Q: What does rev-vdW-DF2//r²SCAN+rVV10 give for (benzene)(1,3-cyclohexadiene)ruthenium adsorbed on hydroxylated anatase TiO2(001), with 4.7 terminal OH per nm² (coverage 0.78 × 10¹⁴ cm⁻², molecular state) (remark: not checked against measurements; the real surface's reconstruction is left out)?
A: The electronic adsorption energy ΔE_ads, exothermic negative is -0.72 eV.